Simulation summary

Crystal; Case; Functional; Remark; ¹⁷O quadrupolar coupling constant C_Q [MHz]; Electric field gradient asymmetry parameter
InGaZnO4 (amorphous, low density, 5.24 g/cm³); O atom (bonded to 2 In, 1 Ga and 1 Zn at 1.87 to 2.36 Å), pristine structure from quench run 4; DFT (r2SCAN); "such values missed their lab check; a learned potential made the glass"; 2.97; 0.41